gas-phase electron-impact dissociative ionization CH3OO + e⁻ → CH3⁺ + O2 + 2e⁻, parent molecule: methylperoxyl radical by ωB97M-V//ωB97X-D3(BJ) (remark: not checked against measurements) -> thermodynamic energy threshold E_thr at 0 K 11.09 eV
gaseous Ni(C2H4)(CO)2, name: dicarbonyl(ethylene)nickel by ωB97M-V//ωB97X-D3(BJ) (remark: not checked against measurements; the double hybrid and the other functionals disagree) -> VIE 7.89 eV, adiabatic ionization potential 7.36 eV
β-Si3N4 (0001) slab with 6.0 surface NH2 and 6.0 surface NH per square nanometer, etch step (*N)2(*NH)Si(NH2) + FNO(g) → (*N)2(*NH)SiF + NH2(NO)(g) (FNO replacing NH2), surface unit cell of 1.50 nm² by r2SCAN+rVV10 (remark: this method missed its lab check on barriers; a lower path may exist) -> intrinsic activation energy (relative to the adsorbed reactant) 0.74 eV, ETS − E_separated reactants 0.31 eV, reverse activation barrier relative to the adsorbed products 2.44 eV
HCl/Cu(111) adsorption system by rev-vdW-DF2 -> ΔZPVE on adsorption 0 eV, total net Bader charge summed over the adsorbate atoms -0.08 e, work function shift on adsorption at 1 adsorbate per 0.9 nm² 0.42 eV, harmonic ν_max of the adsorbate 2438 cm-1
surface dissociation step COH* + * → CO* + H* on Ni/Si-terminated NiSi(111) by r2SCAN+rVV10//rev-vdW-DF2 (remark: the same calculation in rev-vdW-DF2 missed its lab check) -> activation energy (Ea) relative to the adsorbed reactant state 0.46 eV
initially bare Pd(111), after adsorbing 15.3 H per nm², removal of one surface atom as Pd(g), 0.79 nm² cell by RPBE//r2SCAN+rVV10 (remark: not checked against measurements; an upper bound; its electronic state is in doubt; r2SCAN+rVV10's magnetism here may be an artefact) -> E_removal (easiest site found, any ligands from the surface) 4.02 eV
hydroxylated monoclinic HfO2(-111), with 2.3 terminal OH and 2.3 bridging OH per nm², Hf atom (in C6H15HfN2; bonded to 2 N and C, and to 2 O of the surface) of the adsorbed product of the step O-Hf(NEtMe)3* → O-Hf(NEtMe)(NMeCHMe)* + HNEtMe (earlier: Hf(NEtMe)4 binds at O-H and loses NEtMe as HNEtMe), coverage 0.76 per nm² by HSE06 ΔSCF on r2SCAN+rVV10 geometries (remark: its lab check passed, but had no case like this; the product may have lower forms; less sure for a transition metal in a compound) -> EB(Hf 4f7/2) − EB(substrate Hf 4f7/2) -0.92 eV
gas-phase reaction Zr(OEt)4 + H2S → Zr(OEt)3(SH) + EtOH by ωB97M-V//PBE0-D3(BJ) (remark: not checked against measurements; the saddle lies below the separated products; the barrier from the reactants' complex may be much higher) -> enthalpy of activation, ΔH‡, at T = 298 K for a single step, with separated reactants as the zero of enthalpy 11.0 kJ mol⁻¹, GTS − ΣG(separated reactants) at 298 K and 1 bar, one step 59 kJ mol⁻¹, GTS − ΣG(separated reactants) at 500 K and 1 bar, one step 91 kJ mol⁻¹, GTS − ΣG(separated reactants) at 700 K and 1 bar, one step 123 kJ mol⁻¹
indium zinc oxide (amorphous, 1 In per 3 Zn), Zn atom (neighbours O at 1.93, 1.94 and 2.04 Å; H at 1.59 Å; nearest metal Zn at 2.64 Å; 1.59 Å from the defect) at an O vacancy holding two H (charge 0; as two H on metals; the missing O was bonded to 2 In and 2 Zn; nearest metals Zn at 1.9 Å, Zn at 2.3 Å, In at 2.4 Å, In at 2.6 Å and Zn at 2.7 Å) by LAK on r2SCAN geometries (remark: such values missed their lab check; a learned potential made the glass; includes a lasting rearrangement of the glass) -> C_Q (e²qQ/h) of ⁶⁷Zn 18.3 MHz, ηQ 0.79
HI adsorbed on Co/Si-terminated CoSi2(110) by detailed balance with unit sticking on r2SCAN+rVV10//rev-vdW-DF2 (remark: the same calculation in rev-vdW-DF2 missed its lab check on binding energies; some starts fell apart, so it may be short-lived) -> log₁₀ of the desorption rate coefficient in s⁻¹ at 200 °C 9.0, log₁₀ of the desorption rate coefficient in s⁻¹ at 300 °C 9.9, log₁₀ of the desorption rate coefficient in s⁻¹ at 400 °C 10.5
an O vacancy in amorphous In-Ga oxide (In:Ga = 3:1), 180-atom sample no. 8, Fermi level at the conduction band minimum, against ½O2 by r2SCAN (remark: a learned potential made the glass; not checked against measurements; corrected for the glass's own relaxation) -> ΔEf(min) + ΔEm(long-range) for charge state +2 2.48 eV
baddeleyite (ZrO2), hydrogen at an interstitial site (H_i), charge -1, C1 symmetry, local vibrational mode: the highest of 3 by RPBE at r2SCAN's lattice -> harm. freq. 1430 cm-1
clean W(110), MoOF4 adsorbed on a full inhibitor layer of aniline (bound by aniline → C6H6N* + ½ H2; 2.0 per nm²), less one molecule per cell,, 1.48 nm² surface unit cell by r2SCAN+rVV10 -> shortest adsorbate–surface Mo–W distance (Mo of the adsorbate, W of the surface) 2.53 Å, shortest adsorbate–surface O–W distance (O of the adsorbate, W of the surface) 2.02 Å, Mo height of the precursor above the pristine layer's top heavy atom -0.3 Å, Bader charge of the adsorbate -2.29 e
GaN (gallium nitride), tantalum on the gallium site (Ta_Ga), q = +2, n_def = 1 × 10²⁰ cm⁻³, no scattering by free carriers by r2SCAN + T-matrix and Boltzmann transport (remark: this method missed its lab check on dopants that give free carriers; the defect's scattering is probably a little low) -> average rate of phonon scattering by defects at 1 THz from bond-stiffness changes alone 0.043 ns⁻¹, average rate of phonon scattering by defects at 1.5 THz from bond-stiffness changes alone 0.22 ns⁻¹, average rate of phonon scattering by defects at 2 THz from bond-stiffness changes alone 0.70 ns⁻¹, average rate of phonon scattering by defects at 3 THz from bond-stiffness changes alone 3.4 ns⁻¹, average rate of phonon scattering by defects at 4 THz from bond-stiffness changes alone 12 ns⁻¹, average rate of phonon scattering by defects at 6 THz from bond-stiffness changes alone 31 ns⁻¹
a-SiCN:H with 39 at.% H (modeled as Si36N22C28H54), reaction Si-CH3 + HBr → Si-Br + CH4 of one molecule with one Si-CH3 bond, a single 1.87 Å bond, picked for its low product energy, between the attacked Si (bound to 2 N, 2 C) and the leaving C (bound to 3 H, 1 Si, angles to the bond 110°, 111°, 113°) by PBE0-D3(BJ) on r2SCAN+rVV10 geometries (remark: barely checked against measurements; the glass is a bond-switching model; probably about 0.2 eV too low, to judge by coupled cluster on molecules) -> relative TS energy ΔETS (w.r.t. the gas-phase reactant and guest-free glass) 0.74 eV, E_act with respect to the molecule's most favorable state next to the bond 0.58 eV
Ge lattice diffusion in face-centred cubic Al by PBEsol (remark: the same calculation in r2SCAN missed its lab check) -> diffusion barrier of the Ge_AlV_Al pair 0.64 eV
gas-phase dissociative ionization e⁻ + AsH2(OEt) → AsH(OEt) + H⁺ + 2 e⁻ by B2GP-PLYP-D3(BJ)//ωB97X-D3(BJ) (remark: not checked against measurements) -> thermodynamic energy threshold E_thr at 0 K 16.47 eV
antiparallel-stacked heterobilayer of ZrS2 atop GaSe with the stacking sequence AbbA CbA, sites labeled bottom to top, uppercase for anions and lowercase for cations, strained to the same lattice parameter by optB86b-vdW (remark: not checked against measurements) -> out-of-plane potential difference (top minus bottom, in vacuum) -76.3 mV, interlayer C-mode frequency (rigid-layer approximation) 17.6 cm-1, layer-breathing phonon frequency with the layers treated as rigid 32.9 cm-1
the gas-phase reaction MnCp(CO)2(PF3) → MnCp(CO)2 + PF3 by a collision-limit estimate on CCSD(T)//PBE0-D3(BJ) (remark: not checked against measurements; a ground state's spin is unsure) -> log10(k∞,max/s⁻¹) at 200 °C -4.7, log10(k∞,max/s⁻¹) at 300 °C -0.3, log10(k∞,max/s⁻¹) at 400 °C 2.8
MoO2F* → MoO2* + F* on Mo(110) precovered with 10.7 O/nm², 1.12 nm² surface supercell by r2SCAN+rVV10//rev-vdW-DF2 (remark: this method puts whole depositions too far uphill; the layer rearranges into a higher form than its reference, and a lower one may exist; the layer has a lower arrangement that the search missed) -> reaction energy for separately adsorbed reactants and products 1.12 eV
a 4-layer stack of BN in Ab Bc Cb Bc stacking, sites lettered from the bottom, anions in capitals by r2SCAN+rVV10 (remark: not checked against measurements) -> interlayer binding energy per van der Waals gap 21.12 meV/Å^2, out-of-plane potential difference (top minus bottom, in vacuum) 120.1 mV, out-of-plane dipole moment per unit area P_2D (positive upward) 1.063 pC/m
amorphous Al2O3 layer contacted on both sides by Pt(111), model's 45 Pt atoms bonded to twelve Pt in the electrode in a stack by PBEsol on r2SCAN geometries (remark: atoms' shifts narrowly missed their lab check; one small model of the interface) -> average Pt 4f core-level shift in the initial-state approximation, relative to the mean binding energy inside the electrode -0.04 eV, minimum initial-state ΔEB(Pt 4f) relative to the mean EB inside the electrode -0.16 eV, highest platinum 4f core-level binding-energy shift (initial state) from the average over the interior of the electrode 0.08 eV
α-cristobalite SiO2(101) with a single-silanol density of 4.9 nm⁻², band of the Mo-O stretch of OH bonded to Mo (mixed with the motion of the slab's own bonds; one mode per cell) at the reacting site after the step O-MoCl4* + H2O → O-MoCl3(OH)* + HCl (earlier: MoCl5 binds at O-H and loses Cl as HCl), 1.6 nm² supercell by rev-vdW-DF2 (remark: such values missed their lab check in r2SCAN+rVV10; the product may have lower forms; less sure, as it couples to atoms that were held) -> harm. freq. 701 cm-1
gas-phase dissociative ionization e⁻ + TiCpBr2 → TiCpBr + Br⁺ + 2 e⁻ by r2SCAN-D4//ωB97X-D3(BJ) (remark: not checked against measurements) -> thermodynamic energy threshold E_thr at 0 K 15.74 eV
gas-phase reaction AsMe2(OSiMe3) → AsMe2 + OSiMe3 by a collision-limit estimate on ωB97M(2)//PBE0-D3(BJ) (remark: not checked against measurements) -> log10(k∞,max/s⁻¹) at 200 °C -22.2, log10(k∞,max/s⁻¹) at 300 °C -15.0, log10(k∞,max/s⁻¹) at 400 °C -10.0
WC (tungsten carbide) in P-6m2, copper diffusing by the vacancy mechanism, substitutional on the W site, paired with V_W by RPBE on r2SCAN geometries (remark: the same calculation in r2SCAN missed its lab check) -> activation energy for diffusion with a frozen-in vacancy concentration 2.58 eV
reaction Ru(dmbd)(CO)3* → Ru(dmbd)(CO)2* + CO* on Ru(0001) precovered with 0.6 dmbd per nm², 1.59 nm² cell, dmbd: 2,3-dimethylbutadiene by r2SCAN+rVV10//rev-vdW-DF2 (remark: the same calculation in rev-vdW-DF2 missed its lab check on clean surfaces' barriers; a ligand is bound by another atom than usual) -> activation energy (Ea) relative to the adsorbed reactant state 0.11 eV
3C-SiC, lanthanum on the silicon site (La_Si) by HSE06 (remark: not checked against measurements) -> no-phonon line energy for hole trapping by the defect in charge state -1 1.32 eV, relaxation energy E_rel (hole capture, initial charge -1) 0.49 eV, avg. phonon energy (h⁺ capture at q = -1) 60 meV, lower bound on the Huang–Rhys factor S for hole capture in charge state -1 8.2, ΔEb (classical, nonradiative hole capture, q = -1) 0.35 eV, vertical emission energy for radiative hole capture by the -1 state 0.82 eV
Si in Fd-3m, Ge on Si's site at the Frank partial of interstitial type, Burgers vector 1/3⟨111⟩, line along ⟨110⟩, fault plane (111), core structure: 5/7 ring, with every atom fourfold, one defect per 15.4 Å of line by r2SCAN -> distance between Ge and its closest neighboring atom at the core, charge 0 2.42 Å, Loewdin partial charge of the germanium atom at the dislocation core, for overall defect charge 0 -0.08 e, lowest-energy site to core center distance (q = 0) 3.7 Å, excess Voronoi volume, in the undecorated dislocation core, of the lowest-energy site for defect charge 0 10.2 %
substitutional nitrogen impurity (N_O) in amorphous In-Ga-Zn-O of composition In:Ga:Zn = 10:1:1, O site with Ga–O = 1.84 Å and In–O = 2.04, 2.14 Å before defect formation, EF = E_CBM, chemical potentials from ½N2 and ½O2 by r2SCAN (remark: a learned potential made the glass; not checked against measurements, and a related check on crystals missed; one site in one model) -> formation energy at charge +1 5.19 eV, formation energy at charge -1 4.27 eV
amorphous In-Ga-Zn-O (In:Ga:Zn = 2:1:1), O atom (neighbours Zn at 1.92 Å (which has 4 O), In at 2.03 Å (6 O), In at 2.13 Å (6 O); 3.4 Å from the defect) at an O vacancy (charge 0; the missing O was bonded to 2 In and 2 Zn; nearest metals In at 1.3 Å, In at 1.8 Å, Zn at 2.3 Å, Zn at 2.7 Å and Ga at 3.5 Å) by HSE06 on r2SCAN geometries (remark: such values missed their lab check; a learned potential made the glass; includes a lasting rearrangement of the glass) -> NQCC C_Q for ¹⁷O 5.31 MHz, ηQ 0.60
wurtzite GaN with Mg on 4.17% of the cation sites and Si on 4.17% of the cation sites, stress-free, one quasi-random Ga44Mg2Si2N48 cell, uniform polarization reversal through the layered hexagonal structure by HSE06 on r2SCAN+rVV10 geometries -> computed bandgap energy (at the transition state) 2.77 eV